{"formula": "non-crystalline In–Ga–Zn oxide with [In]:[Ga]:[Zn] = 1:3:6", "case": "O atom (neighbours Zn at 1.97 Å (which has 4 O), Zn at 2.01 Å (5 O), Zn at 2.05 Å (5 O), In at 2.10 Å (6 O)), quenched structure 1, no defects", "xc": "r2SCAN meta-GGA", "remark": "not checked against measurements; a learned potential made the glass", "O 1s XPS binding energy shift (initial-state approximation) referenced to the mean of all O sites in the defect-free film [eV]": -0.22}
{"formula": "non-crystalline In–Ga–Zn oxide with [In]:[Ga]:[Zn] = 3:1:2", "case": "O atom (bonded to 2 In and 1 Zn; to 3 In and 1 Zn without the defect; 2.50 Å from the defect) at an O vacancy (charge +2; the missing O was bonded to 2 In and 1 Ga; nearest metals In at 2.3 Å, In at 2.4 Å, Ga at 2.6 Å, Zn at 3.4 Å and Ga at 3.5 Å)", "xc": "r2SCAN meta-GGA", "remark": "not checked against measurements; a learned potential made the glass; without the cell's charged background, about 0.2 eV higher per unit of positive charge; with the core hole its sign may differ", "O 1s XPS binding energy shift (initial-state approximation) referenced to the mean of all O sites in the defect-free film [eV]": -0.74, "initial-state O 1s core-level binding energy shift relative to the same atom in the defect-free structure [eV]": -0.03}
{"formula": "non-crystalline In–Ga–Zn oxide with [In]:[Ga]:[Zn] = 1:1:2", "case": "O atom (bonded to 2 In, 1 Ga and 1 Zn; 3.94 Å from the defect) at an O vacancy holding one H (charge +1; as H on metal; the missing O was bonded to 1 In, 1 Ga and 2 Zn; nearest metals Zn at 1.9 Å, Zn at 1.9 Å, In at 2.3 Å, Ga at 2.9 Å and Ga at 3.6 Å)", "xc": "r2SCAN meta-GGA", "remark": "not checked against measurements; a learned potential made the glass; without the cell's charged background, about 0.2 eV higher per unit of positive charge; with the core hole its sign may differ", "O 1s XPS binding energy shift (initial-state approximation) referenced to the mean of all O sites in the defect-free film [eV]": 0.26, "initial-state O 1s core-level binding energy shift relative to the same atom in the defect-free structure [eV]": 0.07}
{"formula": "non-crystalline In–Ga–Zn oxide with [In]:[Ga]:[Zn] = 2:2:1", "case": "O atom (bonded to 2 In and 1 Ga; 2.77 Å from the defect) at interstitial H (charge -1; as H on metal; nearest metals Zn at 1.7 Å, Ga at 1.7 Å, Ga at 3.1 Å, Ga at 3.4 Å and Zn at 3.5 Å)", "xc": "r2SCAN meta-GGA", "remark": "not checked against measurements; a learned potential made the glass; usually not the lowest form at this charge; without the cell's charged background, about 0.2 eV higher per unit of positive charge; with the core hole its sign may differ", "O 1s XPS binding energy shift (initial-state approximation) referenced to the mean of all O sites in the defect-free film [eV]": -0.30, "initial-state O 1s core-level binding energy shift relative to the same atom in the defect-free structure [eV]": 0.02}
{"formula": "amorphous InZnO_x (In/Zn = 2/1)", "case": "O atom (bonded to 4 In; 3.16 Å from the defect) at an O vacancy (charge +2; the missing O was bonded to 4 In; nearest metals In at 2.0 Å, In at 2.1 Å, In at 2.3 Å, In at 2.6 Å and In at 3.4 Å)", "xc": "r2SCAN meta-GGA", "remark": "not checked against measurements; a learned potential made the glass; without the cell's charged background, about 0.2 eV higher per unit of positive charge; with the core hole its sign may differ", "O 1s XPS binding energy shift (initial-state approximation) referenced to the mean of all O sites in the defect-free film [eV]": -0.03, "initial-state O 1s core-level binding energy shift relative to the same atom in the defect-free structure [eV]": -0.03}
{"formula": "non-crystalline In–Ga–Zn oxide with [In]:[Ga]:[Zn] = 4:2:3", "case": "O atom (bonded to 1 In, 2 Ga and 1 Zn; 2.51 Å from the defect) at an O vacancy holding two H (charge 0; as two H on metals; the missing O was bonded to 2 In and 2 Ga; nearest metals Ga at 1.7 Å, Ga at 2.2 Å, In at 2.4 Å, In at 2.4 Å and Zn at 3.6 Å)", "xc": "r2SCAN meta-GGA", "remark": "not checked against measurements; a learned potential made the glass; with the core hole its sign may differ", "O 1s XPS binding energy shift (initial-state approximation) referenced to the mean of all O sites in the defect-free film [eV]": 0.41, "initial-state O 1s core-level binding energy shift relative to the same atom in the defect-free structure [eV]": -0.02}
{"formula": "non-crystalline In–Ga–Zn oxide with [In]:[Ga]:[Zn] = 2:1:2", "case": "O atom (bonded to 1 In, 1 Ga and 2 Zn; 2.94 Å from the defect) at an O vacancy (charge 0; the missing O was bonded to 2 In, 1 Ga and 1 Zn; nearest metals Zn at 1.5 Å, In at 1.9 Å, Ga at 2.5 Å, In at 2.6 Å and Zn at 3.1 Å)", "xc": "r2SCAN meta-GGA", "remark": "not checked against measurements; a learned potential made the glass; with the core hole its sign may differ", "O 1s XPS binding energy shift (initial-state approximation) referenced to the mean of all O sites in the defect-free film [eV]": 0.36, "initial-state O 1s core-level binding energy shift relative to the same atom in the defect-free structure [eV]": 0.12}
{"formula": "non-crystalline In–Ga–Zn oxide with [In]:[Ga]:[Zn] = 1:1:4", "case": "O atom (bonded to 2 In and 2 Zn; 3.08 Å from the defect) at an O vacancy holding one H (charge -1; as H on metal; the missing O was bonded to 1 In and 3 Zn; nearest metals Zn at 1.6 Å, Zn at 1.8 Å, In at 2.0 Å, Zn at 2.1 Å and Zn at 3.5 Å)", "xc": "r2SCAN meta-GGA", "remark": "not checked against measurements; a learned potential made the glass; it may ionize in a larger cell; metals trap two of the electrons, and in HSE06 such forms are almost never as stable as charge +1; without the cell's charged background, about 0.2 eV higher per unit of positive charge; with the core hole its sign may differ", "O 1s XPS binding energy shift (initial-state approximation) referenced to the mean of all O sites in the defect-free film [eV]": 0.29, "initial-state O 1s core-level binding energy shift relative to the same atom in the defect-free structure [eV]": 0.05}
{"formula": "non-crystalline In–Ga–Zn oxide with [In]:[Ga]:[Zn] = 10:1:1", "case": "O atom (bonded to 3 In and 1 Zn; 2.82 Å from the defect) at an O vacancy (charge 0; the missing O was bonded to 2 In and 1 Zn; nearest metals In at 1.7 Å, In at 1.9 Å, Zn at 2.1 Å, In at 3.4 Å and In at 3.5 Å)", "xc": "r2SCAN meta-GGA", "remark": "not checked against measurements; a learned potential made the glass; it may ionize in a larger cell; with the core hole its sign may differ", "O 1s XPS binding energy shift (initial-state approximation) referenced to the mean of all O sites in the defect-free film [eV]": -0.13, "initial-state O 1s core-level binding energy shift relative to the same atom in the defect-free structure [eV]": 0.30}
{"formula": "amorphous-phase InGaZnO4", "case": "O atom (bonded to 1 In and 3 Zn; 3.43 Å from the defect) at an O vacancy (charge 0; the missing O was bonded to 3 In and 1 Zn; nearest metals Zn at 1.6 Å, In at 1.6 Å, In at 2.3 Å, In at 2.5 Å and Ga at 3.6 Å)", "xc": "r2SCAN meta-GGA", "remark": "not checked against measurements; a learned potential made the glass; with the core hole its sign may differ", "O 1s XPS binding energy shift (initial-state approximation) referenced to the mean of all O sites in the defect-free film [eV]": -0.13, "initial-state O 1s core-level binding energy shift relative to the same atom in the defect-free structure [eV]": -0.02}
{"formula": "non-crystalline In–Ga–Zn oxide with [In]:[Ga]:[Zn] = 1:4:1", "case": "O atom (bonded to 1 In, 1 Ga and 1 Zn; 3.74 Å from the defect) at interstitial H (charge -1; as H on metal; nearest metals Ga at 1.6 Å, Ga at 1.7 Å, Ga at 2.9 Å, Ga at 3.1 Å and Ga at 3.2 Å)", "xc": "r2SCAN meta-GGA", "remark": "not checked against measurements; a learned potential made the glass; usually not the lowest form at this charge; without the cell's charged background, about 0.2 eV higher per unit of positive charge; with the core hole its sign may differ", "O 1s XPS binding energy shift (initial-state approximation) referenced to the mean of all O sites in the defect-free film [eV]": -0.21, "initial-state O 1s core-level binding energy shift relative to the same atom in the defect-free structure [eV]": -0.05}
{"formula": "non-crystalline In–Ga–Zn oxide with [In]:[Ga]:[Zn] = 2:1:1", "case": "O atom (bonded to 3 In; to 4 In without the defect; 2.38 Å from the defect) at an O vacancy holding two H (charge +2; as one H on metal and a hydroxyl; the missing O was bonded to 3 In; nearest metals In at 1.9 Å, In at 2.1 Å, In at 2.3 Å, In at 3.1 Å and Ga at 3.3 Å)", "xc": "r2SCAN meta-GGA", "remark": "not checked against measurements; a learned potential made the glass; without the cell's charged background, about 0.2 eV higher per unit of positive charge; with the core hole its sign may differ", "O 1s XPS binding energy shift (initial-state approximation) referenced to the mean of all O sites in the defect-free film [eV]": 0.28, "initial-state O 1s core-level binding energy shift relative to the same atom in the defect-free structure [eV]": -0.03}